Simulation summary

[r²SCAN+rVV10] a free-standing (001) film of 6 cation layers cut from non-polar orthorhombic (Pbcn) ZrO2, indexed on a 5.0 × 5.6 × 5.2 Å cell, with 1 H2O taken up on each face per 28 Å² cell (remark: not checked against measurements; the Pbcn crystal isn't quite a minimum; it may have no barrier to the lower form; only metastable): σ_surf along the 5.03 Å cell vector (tension-positive convention) = 0.16 N/m, surface stress in the in-plane direction orthogonal to the 5.03 Å edge of the surface cell (positive values tensile) = 4.15 N/m, shear surface stress abs(f12) (axis 1 along the 5.03 Å lattice vector) = 0.76 N/m